Calculated properties

[HSE] wolframite-type GaTaO4 [P2/c]: volume = 10.6 Å³/atom
[BEEF-vdW] La4Si2O [I4/mmm] (remark: doubtful: it includes the strain energy of another functional's geometry): formation energy = -1.19 eV/atom
[HSE] Ta2Cr [No. 139]: calculated band gap = 0.00 eV
[PBE0] Cs3ScF6 [No. 225]: calculated band gap = 8.99 eV
[r2SCAN+D3(BJ)] C14H10N4 [No. 2]: electron effective mass = 1.20 m_e
[SevenNet-0 (machine-learned potential)] CrVMoN3 [No. 156]: elastic constant C11 = 338.3 GPa, elastic constant C12 = 344.8 GPa, elastic constant C13 = 315.6 GPa, elastic constant C33 = 380.9 GPa, elastic constant C44 = 39.17 GPa
[r²SCAN] FeRuPtAu5 [No. 25]: density of states within about 0.2 eV of the Fermi level = 0.531 states/eV per atom, spin polarisation near the Fermi level = -34.05 %, shear modulus (Hill average) = 33.81 GPa, Young's modulus (Hill average) = 95.19 GPa, largest spin moment on one atom = 3.398 μB, Poisson's ratio (Hill average) = 0.408
[GGA-PBEsol] Y2ScZn6Al6 [No. 69], +2.4% strain applied along the [001] axis: density of states within about 0.4 eV of the Fermi level = 0.295 states/eV per atom, energy relative to the unstrained cell = 4.027 meV/atom, uniaxial stress, positive in tension = 2.627 GPa
[r²SCAN] Nb2WVO8 [Cmmm] (remark: not the ground state; doubtful: two programs disagree under PBEsol): largest spin moment on one atom = 1.781 μB
[GGA-PBEsol] TiMoN2 [R-3m]: volume = 9.6 Å³/atom
[rVV10] RuMoS4Cl [No. 129]: formation energy = -0.35 eV/atom
[rev-vdW-DF2] 1T-PtSe2, +1.5% isotropic strain within the (0001) plane: lowest optical phonon at the zone centre (negative if imaginary) = 153.8 cm⁻¹
[GGA-PBEsol] MoW7 [No. 123]: density of states within about 0.2 eV of the Fermi level = 0.518 states/eV per atom
[GGA-PBEsol] Co3Cu [P-6m2], -0.8% biaxial strain in the (0001) plane: lattice constant a = 2.441 Å, lattice constant c = 8.120 Å, density = 9.521 g/cm³, mean distance to the nearest neighbour = 2.422 Å, shortest distance from Cu to its first shell of neighbours = 2.441 Å, longest distance from Cu to its first shell of neighbours = 2.528 Å
[TASK] YSc2Pd3 [P4/mmm], -0.8% biaxial strain in the (001) plane: density of states within about 0.2 eV of the Fermi level = 0.558 states/eV per atom
[GGA-PBEsol] Sc4Ag4Te7Se [R3m]: volume = 25.4 Å³/atom